Simulation summary

bare Ru(0001) as against amorphous SiO2 with 4.1 × 10¹⁴ OH/cm², initial uptake of bis(cyclopentadienyl)ruthenium after the inhibitor 3-hexyne (100 Pa; a full layer wherever it stays), 10 Pa precursor partial pressure / transition-state theory on r2SCAN+rVV10 (no better than guessing on published processes) (remark: this method missed its lab check on sticking probabilities; first steps on ideal surfaces, not a film's selectivity; one patch of a glass that a learned potential made; the slab has a lower form; this approach missed its lab check on selectivity; uptake on Ru(0001) is rough) / log10 of the uptake rate on Ru(0001) over that on SiO2 (150 °C) -10.3 / log10 of the uptake rate on Ru(0001) over that on SiO2 (250 °C) -9.3 / log10 of the uptake rate on Ru(0001) over that on SiO2 (350 °C) -8.5